Simulation summary

| compound | symmetry | system | theory | remark | result |
|---|---|---|---|---|---|
| the Si vacancy on Rh-terminated Pnma Rh2Si(100) | - | ideal cut, lowest-energy termination | r2SCAN + transition-state theory with r2SCAN vibrations | this method missed its lab check on pure metals' adatoms | log10 of the defect's own diffusion coefficient in cm²/s at 300 °C (across [010]) -19.3; log10 of the surface mass-transport diffusivity δD in cm³/s at 100 °C (across [010], stoichiometric crystal) -46.8; log10 of the surface mass-transport diffusivity δD in cm³/s at 300 °C (across [010], stoichiometric crystal) -33.4; log10 of the surface mass-transport diffusivity δD in cm³/s at 400 °C (across [010], stoichiometric crystal) -29.7 |
| single aluminum adatom on the aluminum/rhodium-terminated (211) face of CsCl-structured RhAl | - | ideal cut | RPBE + transition-state theory with r2SCAN vibrations | the same calculation in r2SCAN missed its lab check on pure metals' adatoms; this ideal face wouldn't be stable in equilibrium | log10 of the defect's own diffusion coefficient in cm²/s at 300 °C (across [01-1]) -12.5; log10 of the surface mass-transport diffusivity δD in cm³/s at 100 °C (across [01-1], stoichiometric crystal) -29.8; log10 of the surface mass-transport diffusivity δD in cm³/s at 300 °C (across [01-1], stoichiometric crystal) -22.9; log10 of the surface mass-transport diffusivity δD in cm³/s at 400 °C (across [01-1], stoichiometric crystal) -21.0 |
| Ti5Si3 | P63/mcm | Ti vacancy | RPBE + transition-state theory with r2SCAN vibrations | the same calculation in r2SCAN missed its lab check on diffusion in compounds | log10 of the defect's own diffusion coefficient in cm²/s at 300 °C (in the basal plane) -26.0 |
| vacancy left by removing one Ta atom from the Si/Ta-terminated (110) surface of CuAl2-type Ta2Si | - | ideal cut, lowest-energy termination | r2SCAN + transition-state theory with r2SCAN vibrations | this method missed its lab check on pure metals' adatoms; this ideal face wouldn't be stable in equilibrium | log10 of the defect's own diffusion coefficient in cm²/s at 300 °C (along [001]) -28.9 |
| orthorhombic Al2Ti | No. 65 | Al–vacancy pair on the Ti sublattice, with the a axis shorter than b | RPBE + transition-state theory with r2SCAN vibrations | the same calculation in r2SCAN missed its lab check on diffusion in compounds; uses lower magnetic states in which it wasn't relaxed | log10 of the defect's own diffusion coefficient in cm²/s at 300 °C (along c) -25.3 |
| surface vacancy V_Al on Al/Cu-terminated CuAl(001) (C2/m phase) | - | ideal cut, lowest-energy termination, cell with β = 125° | PBEsol + transition-state theory with r2SCAN vibrations | the same calculation in r2SCAN missed its lab check on pure metals' adatoms; its lowest form is Cu vacancy plus Cu on Al's site; a lower path may exist; an unusually large prefactor, for which the harmonic approximation is untested | log10 of the defect's own diffusion coefficient in cm²/s at 300 °C (across [0-10]) -13.9; log10 of the surface mass-transport diffusivity δD in cm³/s at 100 °C (across [0-10], stoichiometric crystal) -41.5; log10 of the surface mass-transport diffusivity δD in cm³/s at 300 °C (across [0-10], stoichiometric crystal) -29.2; log10 of the surface mass-transport diffusivity δD in cm³/s at 400 °C (across [0-10], stoichiometric crystal) -25.8 |
| orthorhombic LuSi | No. 63 | Si_i defect | RPBE + transition-state theory with r2SCAN vibrations | the same calculation in r2SCAN missed its lab check on diffusion in compounds | log10 of the defect's own diffusion coefficient in cm²/s at 300 °C (along a) -13.0 |
| RhSi | Pnma | Si vacancy | r2SCAN + transition-state theory with r2SCAN vibrations | this method missed its lab check on diffusion in compounds | log10 of the defect's own diffusion coefficient in cm²/s at 300 °C (along c) -16.0 |